the gas-phase dissociation ZrClBr2 → ZrBr2 + Cl; CCSD(T)//ωB97X-D3(BJ) (remark: not checked against measurements); 0 K bond dissociation energy: 5.25 eV
the gas-phase dissociation InMe(NHtBu) → InMe + NHtBu; r2SCAN-D4//ωB97X-D3(BJ) (remark: not checked against measurements); 0 K bond dissociation energy: 1.38 eV
unimolecular decomposition of HfF3Cl(g) to HfF3(g) and Cl(g); r2SCAN-D4//ωB97X-D3(BJ) (remark: not checked against measurements); 0 K bond dissociation energy: 5.31 eV
gas-phase dissociation Zn(allyl)Me → ZnMe + allyl; PBE0-D3(BJ)//ωB97X-D3(BJ) (remark: not checked against measurements); 0 K bond dissociation energy: 2.31 eV